| formula | symmetry | system | method | result |
|---|---|---|---|---|
| W<sub>4</sub>Se<sub>5</sub>Te<sub>3</sub> | #8 | -0.8% isotropic strain within the (100) plane | PBE+D3(BJ) | longest Se bond length in the first coordination shell 2.547 angstrom; perpendicular strain ε<sub>⊥</sub> along the (100) normal 0.338 % |
| barium yttrium indium selenide (Ba<sub>2</sub>YInSe<sub>5</sub>) | #36 | - | r2SCAN | longest Se bond length in the first coordination shell 2.959 angstrom |
| lanthanum gold copper selenide (La<sub>2</sub>AuCuSe<sub>4</sub>) | #28 | -1.2% isotropic strain within the (001) plane | PBEsol | longest Se bond length in the first coordination shell 2.979 angstrom; perpendicular strain ε<sub>⊥</sub> along the (001) normal 1.391 % |
| NbW2MoSe8 | Pmm2 | +2% uniaxial strain along [001] | rev-vdW-DF2 | longest Se bond length in the first coordination shell 2.612 angstrom; avg. transverse strain ε<sub>T</sub> -0.417 % |
| W<sub>2</sub>SSe<sub>3</sub> | #12 | +2% isotropic strain within the (100) plane | r²SCAN+D3(BJ) | longest Se bond length in the first coordination shell 2.554 angstrom; perpendicular strain ε<sub>⊥</sub> along the (100) normal -0.777 % |
| MgCd3S2Se2 | Amm2 | -1.2% biaxial strain in the (010) plane | PBEsol | longest Se bond length in the first coordination shell 2.609 angstrom; perpendicular strain ε<sub>⊥</sub> along the (010) normal 1.248 % |
| Cd2MgZnS2Se2 | Fmm2 | -1.6% uniaxial strain along [010] | PBE | longest Se bond length in the first coordination shell 2.655 angstrom; avg. transverse strain ε<sub>T</sub> 0.539 % |
| PbCd<sub>2</sub>SeTe<sub>2</sub> | #44 | pressure: 6 GPa | r2SCAN | longest Se bond length in the first coordination shell 2.837 angstrom; ΔV/V -11.59 % |